Calculated properties

We ran vdW-DF-cx on Pt₃Ni₃Mo₂ [R-3m] (1/1 superlattice) (remark: doubtful) and found that its magnetization M is 0.23 μ_B/atom. We ran DFT (LDA) on In₂Ni₂Co₂CdMg [P-4m2] (1/1 superlattice) and found that its magnetization M is 0.00 μ_B/atom.